A Ga atom (bonded to 4 O; 3.30 Å from the defect) at an O vacancy holding one H (charge -1; as H on metal; the missing O was bonded to 1 In, 1 Ga and 2 Zn; nearest metals Zn at 1.6 Å, Zn at 1.9 Å, Ga at 2.2 Å, In at 2.6 Å and Ga at 3.0 Å) in a-InGaZnO4 (cooling rate 3 K/ps) was studied in HSE06 on r²SCAN geometries (remark: such values missed their lab check; a learned potential made the glass; metals trap two of the electrons, and in HSE06 such forms are almost never as stable as charge +1), where its ⁷¹Ga quadrupolar coupling constant C_Q equals 23.1 MHz.